Computed values

Compound  Symmetry  System  experiment  Method  Remark  Result
L12-ordered CoPt<sub>3</sub>  -  Mn dopant on a Co site, 1 in 8  -  r2SCAN+rVV10  -  DOS within ~0.4 eV of E<sub>F</sub> 0.770 states/eV per atom; spin polarization around the Fermi energy -14.82 %; total magnetic moment per cell 24.7 μ_B; largest local spin magnetic moment μ<sub>spin</sub> 4.103 μ_B
K<sub>2</sub>CoF<sub>6</sub>  Fm-3m  -  -  TASK  -  largest local spin magnetic moment μ<sub>spin</sub> 3.532 μ_B
monoclinic ZnCdTaN3  C2/m, monoclinic  -  -  r2SCAN  -  highest zone-center phonon frequency of the computed cell 690.8 cm^-1
BaAu<sub>2</sub>GaSi(100) slab  P4/nmm  6.8 Å film  -  HSE06  -  work function Φ 3.43 eV
Mg<sub>4</sub>N<sub>2</sub>HF  Imma  -  -  r2SCAN  -  average volume per atom 11.0 Å3/atom
Bi<sub>2</sub>O<sub>2</sub>ClBr  P4mm  ultrathin sheet, 1 layer  -  r2SCAN+D3(BJ)  -  average nearest-neighbour interatomic distance 2.585 Å; thickness t measured between outermost atomic centres 5.521 Å; cell parameter a 3.878 Å
TiCo<sub>8</sub>  I4/mmm  -  -  r2SCAN  doubtful  formation energy from the elements -0.08 eV atom⁻¹
Pt<sub>2</sub>Al  Pnma  -  -  HSE06  -  DOS within ~0.4 eV of E<sub>F</sub> 0.277 states/eV per atom
Ti<sub>10</sub>Ga<sub>3</sub>As<sub>3</sub>  P-62m  Hf dopant on a Ti site (next to 2 As, 3 Ga and 10 Ti), 1 in 20  -  HSE12  -  DOS within ~0.4 eV of E<sub>F</sub> 0.376 states/eV per atom
LaNi<sub>2</sub>Ga(10-10) slab  R-3m  12.0 Å film  -  HSEsol  -  DOS within ~0.2 eV of E<sub>F</sub> 0.530 states/eV per atom
CrAu<sub>8</sub>  I4/mmm  -  -  PET-OMat-S (machine-learned potential)  -  average volume per atom 17.6 Å3/atom
Zr2Ta2Rh  I4/mmm  (110) surface, 7.0 Å film  -  r2SCAN  -  average nearest-neighbour interatomic distance 2.750 Å; separation of the film's two opposite outermost atomic planes 4.693 Å; minimum interatomic distance 2.687 Å
Sr<sub>2</sub>P(11-20) slab  R-3m  8.9 Å film  -  PBEsol  -  work function Φ 2.53 eV
AuAsO<sub>3</sub>(100) slab  C2/m  7.3 Å film  -  HISS+SOC  -  calculated minimum direct band gap 1.613 eV
IrBi2  C2/m  (110) surface, 7.8 Å film  bulk IrBi2 (phase not stated): band gap = 0 eV (a metal, no gap)  HSE06  -  calculated VBM–CBM gap 0.00 eV
Pd<sub>7</sub>SnP<sub>2</sub>Te<sub>2</sub>  I4/mmm  Sb dopant on a Te site, 1 in 4  -  r2SCAN+SOC  doubtful: the average over energy may be far from the value at the Fermi level itself, and can even change the other way  DOS within ~0.4 eV of E<sub>F</sub> 0.376 states/eV per atom
Nb3W3Mo2  Immm  neutral Nb-on-W antisite (next to 4 Mo, 2 Nb and 2 W), 32-atom cell, from the pure elements  -  HSE06  doubtful: it includes the strain energy of another functional's geometry  formation energy E<sub>f</sub> -0.04 eV
Ag<sub>2</sub>ZnSiO<sub>4</sub>(100) slab  I-4  9.9 Å film  -  MS0  doubtful: it includes the strain energy of another functional's geometry  surface formation energy 0.76 J/m²
Sc<sub>2</sub>Ir<sub>6</sub>B  Fm-3m  -  -  PET-OMat-S (machine-learned potential)  -  formation energy from the elements -0.75 eV atom⁻¹
In6GaPAs6  Imm2  neutral Ga-on-As antisite (site 4 of 6), 28-atom cell  -  TM  -  calculated energy of the lowest unoccupied state relative to the highest occupied state 0.000 eV
Li<sub>2</sub>BaAs<sub>2</sub>  I4/mmm  -  -  HSE03  -  calculated minimum direct band gap 0.914 eV
Pd<sub>2</sub>Ga<sub>2</sub>Al(10-10) slab  P-3m1  11.0 Å film  -  rev-vdW-DF2  -  work function Φ 4.67 eV
Hf<sub>2</sub>Ru<sub>6</sub>C  Fm-3m  neutral Ru antisite on the Hf site, 36-atom cell  -  r2SCAN+SOC  -  DOS within ~0.4 eV of E<sub>F</sub> 0.813 states/eV per atom
Ag<sub>4</sub>SiO<sub>4</sub>  P4<sub>2</sub>/n  Sb dopant on a Si site, 1 in 4  -  vdW-DF-cx  doubtful: it includes the strain energy of another functional's geometry  substitution energy E<sub>sub</sub> 5.58 eV
V2Mo2C3  C2/m  (001) surface, 10.2 Å film  -  PET-MAD-S 1.6 (machine-learned potential)  -  surface formation energy 2.50 J/m²
Pb4GeTe5  I4  -  -  HSE06  -  cell parameter a 10.14 Å; cell parameter along the c axis 6.498 Å; calculated density 7.653 g/cm³; average nearest-neighbour interatomic distance 3.037 Å; minimum interatomic distance 2.761 Å
CoAu<sub>3</sub>Cu<sub>2</sub>Sn<sub>6</sub>  C2/m  -  -  PBEsol  -  average volume per atom 19.9 Å3/atom
SrVCoP<sub>2</sub>  I-4m2  -  -  MACE-MPA-0 (machine-learned potential)  -  formation energy from the elements -0.84 eV atom⁻¹
FeRhCoGa(110) slab  F-43m  6.2 Å film  -  r2SCAN  -  DOS within ~0.2 eV of E<sub>F</sub> 0.475 states/eV per atom; spin polarization around the Fermi energy -23.48 %; largest local spin magnetic moment μ<sub>spin</sub> 3.311 μ_B
Au<sub>6</sub>Ag<sub>5</sub>Cu  Immm  neutral interstitial Au, 36-atom cell, from the pure elements  -  PBEsol  -  formation energy E<sub>f</sub> 2.71 eV
ZrSn<sub>3</sub>Se<sub>8</sub>  P2/m  ultrathin sheet, 1 layer  -  HSE06+D3  -  cleaving energy 0.21 J/m²
Zr<sub>6</sub>MnSi<sub>2</sub>  P-62m  Bi dopant on a Si site, 25% Bi  -  v2-sregTM  -  DOS within ~0.4 eV of E<sub>F</sub> 1.065 states/eV per atom